monoclinic zirconia [P2₁/c, No. 14], C incorporated on the Zr sublattice (C(Zr)), charge state 0, optimized geometry with off-center C, similar to an interstitial-vacancy complex; r2SCAN; distance r(C–Zr) to the nearest Zr (counting atoms neighbouring C or its initial position) 2.60 angstrom; longitudinal spring constant between carbon and its nearest zirconium atom among the neighbors of its relaxed and initial positions 7.7 eV/Å²; C–O distance (5th nearest O among the neighbors of C and of its original site) 3.12 angstrom; C–O stretching force constant for the 5th nearest O among the neighbors of C and of its initial site -0.9 eV/Å²; C–O distance (6th nearest O among the neighbors of C and of its original site) 3.28 angstrom; C–O stretching force constant for the 6th nearest O among the neighbors of C and of its initial site -0.9 eV/Å²